{"compound": "LiAl", "space_group": "Fd-3m, No. 227", "system": "Cl(Li) defect", "method": "PBEsol + defect scattering theory", "remark": "not checked against measurements; may not be converged with the cell's size", "residual resistivity increase per at.% of defects, dilute limit [μΩ cm per at.%]": 9.30}
{"compound": "NiAl", "space_group": "Pm-3m, No. 221", "system": "Ge(Al) defect", "method": "r²SCAN + defect scattering theory", "remark": "not checked against measurements", "residual resistivity increase per at.% of defects, dilute limit [μΩ cm per at.%]": 0.681}